| compound | space group | functional | result |
|---|---|---|---|
| Ta5As4Se | P-6m2, no. 187 | DFT-PBEsol | mass per unit volume 12.51 g/cm^3; E_hull (compound itself excluded from the hull) 44 meV atom⁻¹; DOS at E_F 0.32 per eV per atom |
| Co4Fe3 | I4/mmm, no. 139 | DFT-r2SCAN | mass per unit volume 8.45 g/cm^3; E_hull (compound itself excluded from the hull) -1 meV atom⁻¹; atomisation energy per atom 4.89 eV per atom; DOS at E_F 0.37 per eV per atom |
| La4BiTe3 | Pm-3m | DFT-r2SCAN | mass per unit volume 6.82 g/cm^3; E_hull (compound itself excluded from the hull) -3 meV atom⁻¹; atomisation energy per atom 4.82 eV per atom; DOS at E_F 0.58 per eV per atom |
| AuZn2 | I4/mmm | DFT-r2SCAN | mass per unit volume 11.88 g/cm^3; E_hull (compound itself excluded from the hull) 24 meV atom⁻¹; atomisation energy per atom 2.30 eV per atom; DOS at E_F 0.24 per eV per atom |
| NiLaSbO6 | P312, no. 149 | DFT-r2SCAN | mass per unit volume 5.91 g/cm^3; E_hull (compound itself excluded from the hull) -9 meV atom⁻¹; atomisation energy per atom 5.16 eV per atom |
| IrMoWB2 | Imm2, no. 44 | r²SCAN+rVV10 | mass per unit volume 14.61 g/cm^3; E_hull (compound itself excluded from the hull) 64 meV atom⁻¹; atomisation energy per atom 7.30 eV per atom; DOS at E_F 0.40 per eV per atom |
| Pt3Ge2Te | Pnma, no. 62 | r²SCAN+rVV10 | mass per unit volume 12.63 g/cm^3; E_hull (compound itself excluded from the hull) 129 meV atom⁻¹; atomisation energy per atom 5.13 eV per atom |
| Al3Tc3Hf2Sc4 | P-3m1, no. 164 | DFT-r2SCAN | mass per unit volume 7.04 g/cm^3; E_hull (compound itself excluded from the hull) 59 meV atom⁻¹; atomisation energy per atom 5.31 eV per atom; DOS at E_F 0.45 per eV per atom |
| Al2Li3Ge3 | P63/mcm, no. 193 | DFT-r2SCAN | mass per unit volume 3.56 g/cm^3; E_hull (compound itself excluded from the hull) 204 meV atom⁻¹; atomisation energy per atom 3.09 eV per atom; DOS at E_F 0.26 per eV per atom |
| AlCu4Si | P3m1, no. 156 | DFT-r2SCAN | mass per unit volume 7.10 g/cm^3; E_hull (compound itself excluded from the hull) 96 meV atom⁻¹; atomisation energy per atom 4.03 eV per atom; DOS at E_F 0.17 per eV per atom |
| Ta2Ti2MgN6 | C2, no. 5 | DFT-r2SCAN | mass per unit volume 7.95 g/cm^3; E_hull (compound itself excluded from the hull) 99 meV atom⁻¹; atomisation energy per atom 6.50 eV per atom; DOS at E_F 0.29 per eV per atom |
| IrOs4Re2 | P63/mmc, no. 194 | DFT-r2SCAN | mass per unit volume 22.15 g/cm^3; E_hull (compound itself excluded from the hull) 47 meV atom⁻¹; atomisation energy per atom 7.91 eV per atom; DOS at E_F 0.62 per eV per atom |